Calculated properties

Rh3Nb2Mg (P4/mmm) / optB88-vdW / cell volume per atom 15.7 A^3/atom
Bi3SbP4S4 (P1) / optB88-vdW / cell volume per atom 28.0 A^3/atom
W3Zn2CdGa6 (Fmmm) / AM05 / density of electronic states g(E) within roughly 0.4 eV on either side of the Fermi level 0.190 states/eV per atom
Ba2MgInZn2Ga4 (C222) / r2SCAN+D3(BJ) / formation energy -0.43 eV/atom
Pb2SrO2Cl2 (C2/m) / rVV10 / electron band mass 0.56 m0
InGa4P3As2 (R3m), +1.5% uniaxial strain along [11-20], other dimensions held / GFN1-xTB (tight binding) / strain-induced change in total energy 1.822 meV atom⁻¹ / σ (uniaxial, tension positive) 1.637 GPa
InBSb2 (P-4m2), +1% uniaxial strain along [100] / HSE12s / strain-induced change in total energy 0.734 meV atom⁻¹ / σ (uniaxial, tension positive) 0.937 GPa
CdPd7 (Fm-3m), uniaxial strain ε = +2.4% along [110] / HISS (remark: doubtful) / calculated E_gap 0.00 eV
Sn2Ni2ScLa (P-3m1), 3 GPa / HSE06 / cell volume per atom 20.2 A^3/atom
Ag2PtPd5 (P2/m) / EAM (force field) / isotropic aggregate VS 1.901 km s⁻¹ / Debye temperature ΘD from the average sound velocity 257.6 K
W2CrSe4Te2 (P3m1), -3.6% uniaxial strain along [0001] / HSE06 (remark: not the ground state; doubtful) / calculated E_gap 1.17 eV
Nb2NaKO6 (R3m) / HSE06 (remark: doubtful: it includes the strain energy of another functional's geometry) / energy of mixing ΔE_mix (reference states: KNbO3 and NaNbO3, both in space group R3m) 3.464 meV atom⁻¹
Hg3PI3 (Pm) / HSE06 (remark: without LO-TO splitting) / highest-frequency Γ mode without LO–TO splitting 335 cm-1
CdNi2Ba (R-3m) / r²SCAN / cell volume per atom 22.9 A^3/atom
GaZnAsS (R3m), +0.75% equibiaxial strain in (0001) / GLLB-SC / calculated direct band gap 1.715 eV
CaHfIr (P4/nmm) / SOGGA11 / formation energy -0.75 eV/atom
W3Hf2Ta (P4/mmm), using the TaNb2W3 cell parameters / PET-OMat-S (machine-learned potential) / lowest ω_opt(Γ) (< 0 if imaginary) 63.24 cm-1
InTe (R3m) / r2SCAN+D3(BJ) / crystal density 5.595 g/cm³ / mean distance to the closest neighbouring atom 2.814 Å / a 4.318 Å / lattice parameter c 26.74 Å / average Te-site bond length (3 nearest neighbors) 2.848 Å [experiment: InTe (I4/mcm): density = 6.29 g/cm³ (298 K)]
A15 W, -1.5% equibiaxial strain in (001) / HSE06 (remark: without LO-TO splitting) / highest-frequency Γ mode without LO–TO splitting 267 cm-1
SnGeSeTe (P2_1/m), uniaxial strain ε = +2% along [010] / LDA / calculated E_gap 0.46 eV
Cd3HgSeTe3 (P3m1) / PET-OMAD-S+D3(BJ) (machine-learned potential) / elastic constant C44 9.70 GPa / Poisson's ratio (Hill) 0.388 / polycrystalline longitudinal sound velocity 3.092 km s⁻¹ / isotropic aggregate VS 1.325 km s⁻¹ / Debye temperature ΘD from the average sound velocity 141.0 K
Rb2Ca2SbBi (P4mm), uniaxial strain ε = +1.5% along [100] / HSE06 / calculated direct band gap 1.805 eV
NaK3C4N4 (Pm) / PBEsol / average ε∞ 1.615 / directionally averaged long-wavelength refractive index 1.271
In3AlSb3As (Cm), -1% uniaxial strain along [100] / r²SCAN / strain-induced change in total energy 0.700 meV atom⁻¹ / σ (uniaxial, tension positive) -0.711 GPa